Computed values

ordered Mg₀.₅Cd₀.₅CuO₂ (R3m, rhombohedral)
functional: vdW-DF-C09
calculated bandgap energy: 0.0 eV

ordered In₀.₅Ga₀.₅Te (P-6m2, hexagonal)
functional: PET-OMAD-S+D3(BJ) (machine-learned potential)
E_form: -0.2 eV/atom

Fe3Co2Pd2 (R3m), -3.6% uniaxial strain along [0001]
functional: DFT (LDA)
net magnetization: 1.6 μB/atom

Ga₂AlYN₄ (I-4, tetragonal)
functional: optB88-vdW
electron effective mass m*: 0.26 m0